HSE06 hybrid DFT run on tetragonal Ti4MoIr3 [I4/mmm, tetragonal], (100)-oriented surface, film 6.6 angstroms in thickness finished: theoretical Eg = 0.00 eV
HSE06 hybrid DFT run on tetragonal Ca3Mg2Ag [P4/mmm, tetragonal], (110)-oriented surface, film 7.9 angstroms in thickness finished: DOS near EF (about ±0.2 eV) = 0.643 states/eV per atom
r2SCAN meta-GGA run on rhombohedral Hf2Te3 [R-3, rhombohedral], (11-20)-oriented surface, film 10.3 angstroms in thickness finished: E_surf = 0.59 J/m^2
SCAN run on Zr2NbPt9 [P4/mmm] (remark: doubtful: the average over energy may be far from the value at the Fermi level itself, and can even change the other way) finished: DOS near EF (about ±0.4 eV) = 0.601 states/eV per atom
r2SCAN meta-GGA run on tetragonal Sc3Ir2Zn [P4/mmm, tetragonal], neutral Ir-on-Zn antisite, periodic cell with 24 atoms finished: average outward displacement of the defect's nearest neighbors = -0.017 angstrom, maximum atomic displacement in the host lattice = 0.029 angstrom
PET-MAD-S 1.6 (machine-learned potential) run on cubic Ti3Ga2N [P4132, cubic] finished: polycrystalline P-wave velocity = 6.334 km/s, S-wave velocity of the polycrystalline material = 3.807 km/s, Debye temperature from elastic constants = 528.5 K
r2SCAN meta-GGA run on monoclinic TiMoW4PtAl [Pm, monoclinic] finished: theoretical Eg = 0.00 eV
r2SCAN+D3(BJ) run on ZnBi2F12, 2D form finished: ionization potential (IP) = 10.90 eV
r2SCAN+D3(BJ) run on LiBa5Nb4O15 [R-3m], F substituting for O (site 1 of 3), 1 in 15 finished: energy of substitution = 0.48 eV
DFT-LDA run on Pd2Te, slab model of the (001) surface, thickness ≈ 12 Å, Pt substituted for the outermost Pd finished: DOS near EF (about ±0.2 eV) = 0.511 states/eV per atom
DFT-LDA run on orthorhombic PbCd3SSe3 [Pmm2, orthorhombic], neutral Pb-on-S antisite, pure-element reservoirs, 32-atom supercell (remark: doubtful: it includes the strain energy of another functional's geometry) finished: formation enthalpy = 2.56 eV
PET-OMat-S (machine-learned potential) run on tetragonal Cs2PbCrCl6 [I4/m, tetragonal], Ag at the Pb position, 1/4 substitution finished: energy of substitution = 0.76 eV